DFT results

* Cu3NiSc4(110) slab (#123), film thickness 6.7 Å: r2SCAN mean nearest-neighbour (NN) spacing 2.679 Å, separation of the film's two opposite outermost atomic planes 4.592 Å, smallest interatomic separation 2.511 Å
* Sn2CdO2Br2 (#12), sheet, 3L: r²SCAN+rVV10 mean nearest-neighbour (NN) spacing 2.344 Å, height difference Δz between the highest and lowest atoms 17.44 Å, average interlayer spacing 6.728 Å
* Al5NiPt2Ru2(110) slab (#123), film thickness 6.4 Å: r2SCAN mean nearest-neighbour (NN) spacing 2.517 Å, separation of the film's two opposite outermost atomic planes 4.466 Å, smallest interatomic separation 2.420 Å
* Ni2Si(111) slab (#225), film thickness 12.1 Å: r2SCAN mean nearest-neighbour (NN) spacing 2.252 Å, separation of the film's two opposite outermost atomic planes 10.17 Å, smallest interatomic separation 2.211 Å
* WVNbTa(110) slab (#216), film thickness 11.2 Å: r2SCAN mean nearest-neighbour (NN) spacing 2.703 Å, separation of the film's two opposite outermost atomic planes 8.947 Å, smallest interatomic separation 2.668 Å
* InCuS2(010) slab (#62), film thickness 9.5 Å: HSE06 mean nearest-neighbour (NN) spacing 2.300 Å, separation of the film's two opposite outermost atomic planes 8.285 Å, smallest interatomic separation 2.179 Å
* Nb2Ta2Ti2C3(001) slab (#12), film thickness 14.5 Å: PBEsol mean nearest-neighbour (NN) spacing 2.121 Å, separation of the film's two opposite outermost atomic planes 12.17 Å, smallest interatomic separation 2.085 Å
* Pb4GeTe5(110) slab (#79), film thickness 21.3 Å: HSE06 mean nearest-neighbour (NN) spacing 3.000 Å, separation of the film's two opposite outermost atomic planes 19.79 Å, smallest interatomic separation 2.767 Å